CaNiGe2 (100) (Cmcm), terminated by CaNiGe2 over CaNiGe2 by DFT (r2SCAN) => Ca surface-atom displacement along the outward normal, referenced to the slab center -0.12 Å, Ni surface-atom displacement along the outward normal, referenced to the slab center -0.12 Å
GaSi23 (111) (Pm-3n), terminated by Si over 3 Si by DFT (r2SCAN) => electron work function 4.97 eV
Cu2Al2Te3S (C2), sulfur vacancy by r²SCAN+rVV10 with HSE06 band edges => zero-phonon line (ZPL) for hole capture at q = -1 1.40 eV, dFC (hole capture, initial charge state -1) 0.16 eV, average vibrational quantum for hole capture by a center of charge -1 20 meV, lower limit of the Huang-Rhys parameter for hole capture at q = -1 7.6, classical hole capture barrier from the configuration coordinate diagram (initial charge -1) 2.50 eV, luminescence band maximum for radiative capture of a hole by the defect with charge -1 1.25 eV
half-Heusler HfRhSb (110) (F-43m), terminated by HfRhSb over HfRhSb by DFT (r2SCAN) => calculated surface band gap 0.27 eV
cubic dysprosium oxide, oxygen vacancy by r²SCAN with HSE06 band edges (remark: 4f levels left out) => E(+2/+1) - E_VBM 2.97 eV, E_CBM - E(+2/+1) 2.51 eV, E(+1/0) - E_VBM 4.16 eV, E_CBM - E(+1/0) 1.33 eV, E(0/-1) - E_VBM 5.28 eV, E_CBM - E(0/-1) 0.21 eV
zinc-blende GaP (F-43m), Te on P's site next to Te on P's site by hybrid DFT (HSE06) (remark: the host may rearrange around Te_P–Te_P(0)) => E(+2/0) - E_VBM 1.93 eV, E_CBM - E(+2/0) 0.30 eV
Zn2NiO4 (011) (Imma), terminated by half a layer of Ni over Zn by DFT (r2SCAN) => tensile surface stress τ averaged over in-plane directions -1.6 N/m
Rb2PtCl6 (rubidium hexachloroplatinate) (Fm-3m), interstitial chlorine by r²SCAN+rVV10 with HSE06 band edges => zero-phonon energy for electron capture at a centre of charge 0 1.83 eV, Franck–Condon relaxation energy on electron trapping by the 0 charge state 2.04 eV